First-principles data

crystal & case & method & minimum Pd–Se interatomic distance in charge state +2 [Å] & minimum Pd–Se interatomic distance in charge state +1 [Å] \\
\hline
cadmoselite (cadmium(II) selenide) & point defect Pd$_{\mathrm{i}}$ & r²SCAN+rVV10 & 2.75 & 2.52 \\